We ran DFT (PBEsol) on diffusion of the interstitial H along the Σ3 (112)[1-10] symmetric tilt grain boundary in CsCl-type IrAl (remark: not checked against measurements) and found that its defect segregation energy with respect to bulk IrAl (negative = bound) is -0.97 eV.